optB88-vdW predicts that cubic Cd6W (space group Fm-3m) has a bulk modulus B of 86 GPa.
MACE-MPA-0 (machine-learned potential) gives tetragonal Sn2Ru2Sr (space group I4/mmm) a bulk modulus B of 92 GPa.
PET-OMat-S (machine-learned potential) gives orthorhombic Ir5CrSc6 (space group Immm) a bulk modulus B of 140 GPa.
PBEsol predicts that hexagonal VNbLi2S4 (space group P-6m2) has a bulk modulus B of 88 GPa.
optB88-vdW predicts that CsCl-type HfRh has a bulk modulus B of 187 GPa.
HSE06 gives tetragonal Ag6SrSi2 (space group P4/mmm) (on the lattice of CaAg6Si2) a bulk modulus B of 92 GPa.
PET-OMat-S (machine-learned potential) gives rhombohedral InGeSb (space group R3m) a bulk modulus B of 25 GPa.
r2SCAN+D3(BJ) gives rhombohedral Sb2S2Se (space group R3m) a bulk modulus B of 37 GPa.
PET-OMat-S (machine-learned potential) predicts that trigonal Pb2Cu2YBa (space group P-3m1) has a bulk modulus B of 46 GPa.
MACE-MPA-0 (machine-learned potential) predicts that trigonal InAl5As3Bi3 (space group P3m1) has a bulk modulus B of 50 GPa.
SevenNet-l3i5+D3(BJ) (machine-learned potential) predicts that monoclinic KBrI6 (space group C2/m) has a bulk modulus B of 12 GPa.
PBEsol predicts that CsKSn2As2 (space group P3m1) has a bulk modulus B of 27 GPa.
GAM predicts that trigonal TiCu2N2 (space group P-3m1) has a bulk modulus B of 137 GPa.
PBEsol+D3 predicts that Na2BrI (space group P4/mmm) has a bulk modulus B of 23 GPa.
PBEsol gives orthorhombic Hg3BeSTe3 (space group Amm2) a bulk modulus B of 49 GPa.
PET-MAD-S 1.6 (machine-learned potential) gives orthorhombic Ga2CuTi (space group Cmcm) a bulk modulus B of 121 GPa.
MACE-MPA-0 (machine-learned potential) gives rhombohedral Al4RuRh2 (space group R3m) a bulk modulus B of 133 GPa.
r²SCAN predicts that monoclinic Sn3Ca2O8 (space group C2/m) has a bulk modulus B of 122 GPa.
PET-OMat-S (machine-learned potential) gives monoclinic Ir2Ti4Si3Ge (space group Cm) a bulk modulus B of 170 GPa.
PET-MAD-S 1.6+D3(BJ) (machine-learned potential) predicts that rhombohedral Al5In3Sb7As (space group R3m) has a bulk modulus B of 51 GPa.
vdW-DF-cx predicts that scheelite-type MoCaO4 (space group I41/a) has a bulk modulus B of 82 GPa. When it is measured, the bulk modulus is 81.5 GPa (powellite (scheelite type), K' fixed at 4, high-pressure X-ray diffraction).
HSE06 gives ZrCu4Cd (space group F-43m) a bulk modulus B of 125 GPa.
PET-OMat-S (machine-learned potential) gives orthorhombic GeCoSi (space group Pnma) a bulk modulus B of 131 GPa.
PET-OMAD-S (machine-learned potential) predicts that monoclinic CdAgTlS2 (space group P2/c) has a bulk modulus B of 27 GPa.